Calculated properties

Compound, Case, Theory, Result
the gas-phase protolysis GeCl4 + N2H4 → GeCl3NHNH2 + HCl, -, ωB97X-D3(BJ), "distance between the newly bonded Ge and N atoms in the first product 1.80 Å; Ge-N Mayer BO (bond formed, product 1) 1.20; partial atomic charge (Hirshfeld) on Ge in product 1 0.45 e; new H–Cl bond length in the second product 1.28 Å; Mayer bond order of the second product's new hydrogen–chlorine bond 0.99"
second transition state in the aqueous cleavage of the Ge-N bond of Ge(OH)3-NHGe(OH)3 (a cluster model of the oxidised surface of a nitride of Ge) by HCl, "3 further explicit waters, etchant at 1 mol/L, its parts already together, associative path; at this point: Ge-N breaks", B3LYP-D4/C-PCM, Ge-N bond distance (bond to the leaving group) 2.586 Å; imaginary frequency (absolute value) 83 cm-1